crystal  space group  case  method  remark  result
amorphous InGaO_x (In/Ga = 1/5)  -  Ga atom (neighbours O at 1.88, 1.90, 1.98 and 2.01 Å; H at 1.67 Å; nearest metal Ga at 2.95 Å; 1.67 Å from the defect) at an O vacancy holding one H (charge -1; as H on metal; the missing O was bonded to 1 In and 3 Ga; nearest metals Ga at 1.5 Å, Ga at 2.1 Å, Ga at 2.1 Å, In at 2.3 Å and In at 3.5 Å)  HSE06 ΔSCF on r2SCAN geometries  not checked against measurements; a learned potential made the glass; metals trap two of the electrons, and in HSE06 such forms are almost never as stable as charge +1; without the cell's charged background, about 0.2 eV higher per unit of positive charge  core-electron binding energy shift ΔCEBE of Ga 2p from the Ga mean in the defect-free film -0.39 eV
SiO2(101) surface (α-cristobalite) bearing 4.9 OH/nm² as single silanols  -  reaction O-Hf(NEt2)3* → O-HfH(NEt2)2* + EtN=CHMe (β-hydride elimination; following O-H* + Hf(NEt2)4 → O-Hf(NEt2)3* + HNEt2; the grafted Hf is bonded to one O and one OH of the surface), surface supercell of 1.63 nm²  transition-state theory on ωB97M-V//r2SCAN+rVV10  not checked against measurements; the products lie above the transition state  base-10 logarithm of the barrier-crossing rate constant in s⁻¹ at 100 °C -12.8; base-10 logarithm of the barrier-crossing rate constant in s⁻¹ at 200 °C -7.4; base-10 logarithm of the barrier-crossing rate constant in s⁻¹ at 300 °C -3.9; base-10 logarithm of the barrier-crossing rate constant in s⁻¹ at 400 °C -1.4
WC  P-6m2, No. 187  isolated [0001] wire in vacuum, 0.87 nm in diameter,, 16 atoms/cell, cell formula W8C8  RPBE on rescaled r2SCAN geometries  not checked against measurements  excess energy with respect to bulk at 0 K 0.978 eV per atom; excess energy per unit nominal surface area at 0 K 3.20 J m-2
body-centered tetragonal In  -  orientation-averaged, single crystal, diffuse surface scattering (p = 0)  PBEsol + a Boltzmann size-effect model  -  295 K resistivity of a 5 nm-thick film 13.9 micro-ohm cm; 295 K resistivity of a 10 nm-thick film 10.5 micro-ohm cm; 295 K resistivity of a 20 nm-thick film 8.73 micro-ohm cm; 295 K resistivity of a 50 nm-thick film 7.66 micro-ohm cm
the reaction CO2* → CO* + O* on Ni(111)  -  -  rev-vdW-DF2  -  transition-state O–C bond length for the bond being broken 1.59 angstrom; rigid-slab imaginary frequency at the first-order saddle point, given as a positive number 422 cm^-1; q_Bader(ads) at the TS -0.90 e; ZPE difference between transition state and initial state -0.08 eV
amorphous Si3N4 film surface with NH2 and NH site densities of 4.3 and 4.3 nm⁻², respectively  -  reaction C2F3O2* + H* → CHF3 + CO2* at a full inhibitor layer of CF3COOH (bound by CF3COOH + NH2* → C2O2F3* + NH3; 3.4 per nm²), supercell area of 1.16 nm²  ωB97M-V//r2SCAN+rVV10  r2SCAN+rVV10 missed its lab check on layers' densities and losses; its edge-sharing tetrahedra may be unusually reactive; one patch of a glass that a learned potential made; the slab has a lower form  barrier height 3.15 eV; E_rxn, adsorbed final state -0.30 eV; energy of reaction to the separated products 0.18 eV; energy of desorption of the volatile product 0.48 eV
gas-phase reaction Si(NMe2)2(OiPr)2 → Si(NMe2)(OiPr)2 + NMe2  -  -  a collision-limit estimate on CCSD(T)//PBE0-D3(BJ)  not checked against measurements  log10 of the upper limit to the high-pressure-limit rate constant (s⁻¹) at 200 °C -26.9; log10 of the upper limit to the high-pressure-limit rate constant (s⁻¹) at 300 °C -18.6; log10 of the upper limit to the high-pressure-limit rate constant (s⁻¹) at 400 °C -12.7
gas-phase dissociative ionization e⁻ + InH(NEtMe) → In(NEtMe)⁺ + H + 2 e⁻  -  -  CCSD(T)//ωB97X-D3(BJ)  not checked against measurements  thermochemical threshold Eth(0 K) 7.93 eV
TiSi2  Fddd, No. 70  freestanding (001) thin film (t = 1.7 nm), 8-atomic-layer slab, current in the [100] direction at 300 K, axes chosen so that a < b < c  r²SCAN  not checked against measurements  width-normalised Sharvin conductance GSh/W 11.5 G₀/nm; area-normalized ballistic conductance 0.521 ×10¹⁵ S/m²; ballistic conductance per unit area relative to bulk 0.778; CRTA conductivity divided by the bulk value at identical τ 0.550
NbIr  P4/mmm, No. 123  geometry optimized at the r²SCAN level  r2SCAN + Boltzmann transport with a constant mean free path  this method missed its lab check; the lattice has imaginary phonons at 295 K in one or more functionals  single-band carrier concentration at 295 K from the absolute value of the mean RH 8.79 ×10²² cm⁻³; Hall mobility μH at 295 K per nanometer of mean free path 1.21 cm²/Vs
an isolated pair of neutral Ar and Co atoms  -  lowest electronic state found, spin-unrestricted  scalar-relativistic r2SCAN  -  S² expectation value at an internuclear distance of 1.8 Å 1.31; S² expectation value at an internuclear distance of 2 Å 3.76; S² expectation value at an internuclear distance of 2.2 Å 3.76; S² expectation value at an internuclear distance of 2.4 Å 3.76; S² expectation value at an internuclear distance of 2.6 Å 3.76; S² expectation value at an internuclear distance of 2.8 Å 3.76
aqueous half-reaction [WO(OH)2(H2O)3]²⁺ + H⁺ + e⁻ ⇌ [WO(OH)(H2O)4]²⁺  -  -  LC-ωPBE-D3(BJ)/SMD//B3LYP-D4 with no outer waters  the same calculation in ωB97M-V/SMD missed its lab check; the method's mean absolute error on like measurements is 0.44 V  standard potential E° vs. SHE 0.23 V
a-TiO2 (4.1 OH/nm²)  -  reaction O-H* + HfCl4 → O-HfCl3* + HCl at a full inhibitor layer of 3-hexyne (bound by hexyne + H* → C6H11*; 2.7 per nm²), less one molecule per cell,, A = 1.46 nm², P = 10 Pa  transition-state theory on HSE06-D3(BJ)//r2SCAN+rVV10  not checked against measurements; one patch of a glass that a learned potential made; the separated products may be too high; with estimated vibrations  Ea for desorption of the gaseous product (Arrhenius, 250 °C) 0.46 eV; log10 k in s⁻¹ for the product desorption step at 250 °C 11.3
the gas-phase dissociation MoCp(allyl)(CO)⁺ → MoCp(CO)⁺ + allyl  -  -  ωB97M-V//ωB97X-D3(BJ)  not checked against measurements  dissociation energy (T = 0 K) 3.55 eV
splitting of chemisorbed SiClI3 into adsorbed SiClI2 and an iodine adatom on Si-terminated MoSi2(112) with the tetragonal structure  -  -  harmonic transition-state theory on rev-vdW-DF2  this method missed its lab check on barriers; the saddle is mainly another motion than the bond's breaking; further bonds break past the saddle  lg(k_rev/s⁻¹) at 300 °C, site-normalised, unit coverages 8.8; common logarithm of the reaction probability per molecule striking the surface from the gas at 300 °C 0.0
amorphous In-Ga-Zn oxide (In:Ga:Zn = 3:1:1)  -  O atom (bonded to 3 In and 1 Zn; 3.19 Å from the defect) at an O vacancy (charge +2; the missing O was bonded to 2 In, 1 Ga and 1 Zn; nearest metals Zn at 2.1 Å, In at 2.5 Å, In at 2.5 Å, Ga at 2.7 Å and In at 3.5 Å)  r²SCAN  such values missed their lab check; a learned potential made the glass; includes a lasting rearrangement of the glass  ¹⁷O NMR quadrupolar coupling parameter C_Q -2.41 MHz; asymmetry parameter of the nuclear quadrupole interaction 0.51
the gas-phase dissociative ionization e⁻ + InCl2(OPh) → InCl(OPh)⁺ (rearranged) + Cl + 2 e⁻  -  -  ωB97M-V//ωB97X-D3(BJ)  not checked against measurements  thermochemical threshold Eth(0 K) 11.12 eV
Ir(CH3C(O)CC(CH3)O)(C2H4)2 adsorbed on Ir(211)  -  -  r2SCAN+rVV10//rev-vdW-DF2  the same calculation in rev-vdW-DF2 missed its lab check  formation energy relative to Ir(s), CH4(g), H2O(g) and H2(g) 6.87 eV
a-Al2O3 (7.2 OH/nm²)  -  Br atom (bonded to Ti; one of 2 alike) of intact adsorbed TiBr4, surface concentration Γ = 0.90 nm⁻²  r2SCAN ΔSCF on r2SCAN+rVV10 geometries  its lab check passed, but had no case like this; one small patch, and a learned potential made the glass; the surface is metastable, as it has a lower form; partly dissociated, with a bond stretched by over 18%; a bond of the surface opens  Br 3d5/2 XPS peak position on a binding-energy scale zeroed at the adsorbate-free surface's vacuum level and calibrated with one measured line 73.10 eV
a-InGaZnO4 with 6.9 OH/nm²  -  reaction O-AlMe2* + H2O → O-AlMe(OH)* + CH4 (co-reactant's ligand exchange; following O-H* + AlMe3 → O-AlMe2* + CH4; the grafted Al is bonded to one O and one OH of the surface), surface supercell of 1.16 nm²  transition-state theory on r2SCAN+rVV10  this method missed its lab check on barriers; one patch of a glass that a learned potential made; other bonds change too; the barrier may be largely the molecule's release from another site  decadic logarithm of the rate per available site in 1/s, from the gas phase over the barrier, at 1 Torr and 200 °C 2.5; decadic logarithm of the rate per available site in 1/s, from the gas phase over the barrier, at 1 Torr and 300 °C 2.3; decadic logarithm of the rate per available site in 1/s, from the gas phase over the barrier, at 1 Torr and 400 °C 2.1; log10 k_ads→TS (k in s⁻¹) at 100 °C 2.7; log10 k_ads→TS (k in s⁻¹) at 200 °C 4.8; log10 k_ads→TS (k in s⁻¹) at 300 °C 6.1
HF2⁻-induced splitting of SiH3-GeH3 (SiGe model cluster) at its Si–Ge bond under aqueous conditions  -  associative attack at 1 molar etchant, with 3 more water molecules included explicitly  ωB97M-V/C-PCM//B3LYP-D4  this method missed its lab check; ωB97M-V's barriers for Ge and SiGe are far above those from measured etch rates  Gibbs free energy barrier at 25 °C (largest rise from the reactants or any preceding minimum) 82.8 kJ mol⁻¹; log10 of the Eyring rate constant per bond (s⁻¹) at 25 °C and 1 M etchant -1.7
adsorbate layer of NH on TaSi2(10-12) with Si termination  -  A = 1.53 nm²  optB88-vdW//rev-vdW-DF2  not checked against measurements  average formation energy per adsorbate with respect to NH3 and H2 gases, 0.7 adsorbates/nm² -1.23 eV
protonolysis reaction ZrCl4(g) + HI(g) → ZrCl3I(g) + HCl(g)  -  -  ωB97X-D3(BJ)  -  r_Zr–I (new bond in product 1) 2.65 angstrom; Mayer bond order of the first product's new zirconium–iodine bond 1.19; Hirshfeld stockholder charge on the first product's zirconium atom 0.56 e; length of the newly formed H–Cl bond in the second product 1.28 angstrom; Mayer bond order (MBO) of the newly formed H–Cl bond in the second product 0.99
the gas-phase dissociation MoMeCl → MoCl + CH3  -  -  PBE0-D3(BJ)//ωB97X-D3(BJ)  not checked against measurements  bond cleavage energy at 0 K 2.29 eV
an isolated pair of neutral Sn and Ir atoms  -  lowest electronic state found, relative to the separate atoms  scalar-relativistic PBE0  not checked against measurements  interaction potential at an internuclear distance of 0.4 Å 8394.4 eV; interaction potential at an internuclear distance of 0.45 Å 5828.2 eV; interaction potential at an internuclear distance of 0.5 Å 4180.3 eV; interaction potential at an internuclear distance of 0.6 Å 2305.7 eV; interaction potential at an internuclear distance of 0.7 Å 1323.1 eV; interaction potential at an internuclear distance of 0.8 Å 779.4 eV
AlN  P63mc  Fe on Al's site at the threading edge (a-type) dislocation, Burgers vector 1/3⟨11-20⟩, line along [0001], glide plane (1-100), core structure: 4 ring, one defect per 10.0 Å of line  HSE06 on r2SCAN geometries  the same calculation in r2SCAN missed its lab check in Si; the clean core has a lower form, which was corrected for; the core shifts or is rebuilt, so it depends on the defects' spacing  dislocation binding energy for a Fermi level 0.5 eV above the valence band maximum, positive if attractive 1.18 eV; dislocation binding energy for a Fermi level 3.72 eV above the valence band maximum, positive if attractive 1.66 eV
wurtzite-structure GaN with 8.33% of its cation sites occupied by In  -  (0001) film, biaxial strain ε = -2%, one quasi-random cation arrangement in a Ga44In4N48 cell  r²SCAN  not checked against measurements  thickness coupling coefficient kt² 0.8 %
Si(100)-2×1 surface saturated with H–Si–Si–OH dimers, all oriented the same way within a row  -  N atom (in a molecule with no bond to the surface; bonded to 2 H and C; accepting an H bond from O, donating an H bond to O) of intact adsorbed aniline, surface concentration Γ = 0.85 nm⁻²  PBEsol ΔSCF on r2SCAN+rVV10 geometries  not checked against measurements  N 1s binding energy shift relative to N bonded to 2 H and C in gas-phase aniline -0.95 eV
phosphorus–iridium neutral-atom pair in isolation  -  in the lowest electronic state located  scalar-relativistic r2SCAN  -  ε_HOMO(R = 0.6 Å) -5.22 eV; ε_HOMO(R = 0.7 Å) -5.24 eV; ε_HOMO(R = 0.8 Å) -5.63 eV; ε_HOMO(R = 0.9 Å) -5.10 eV; ε_HOMO(R = 1 Å) -4.58 eV; ε_HOMO(R = 1.1 Å) -4.36 eV
wurtzite-structure BeO with 25% of its cation sites occupied by Mg  -  σ = 0, monodomain, single SQS configuration, Be36Mg12O48  HSE06  not checked against measurements  piezoelectric tensor component d33 5.9 pm/V; piezoelectric tensor component d31 -2.7 pm/V; piezoelectric tensor component d15 -1.7 pm/V; substrate-clamped piezoelectric response d33,f along c 3.95 pm/V
nickel–yttrium neutral-atom pair in isolation  -  lowest electronic state found, interaction energy divided by the bare nuclear Coulomb repulsion  scalar-relativistic r2SCAN  not checked against measurements  φ(r = 0.25 Å) 0.176; φ(r = 0.3 Å) 0.137; φ(r = 0.35 Å) 0.107; φ(r = 0.4 Å) 0.0849; φ(r = 0.45 Å) 0.0683; φ(r = 0.5 Å) 0.0553
gas-phase reaction SiH3Br → SiH3 + Br  -  -  ωB97M(2)//PBE0-D3(BJ)  -  bond-breaking enthalpy at 298 K 386.4 kJ mol⁻¹